At the DFT (r2SCAN) level, NiAs-type NiS (start: r²SCAN) shows an energy gap Eg of the r²SCAN calculation used as input to G₀W₀ of 0.73 eV.
According to DFT (r2SCAN), rutile MnO2 (start: r²SCAN) has an energy gap Eg of the r²SCAN calculation used as input to G₀W₀ of 0.40 eV.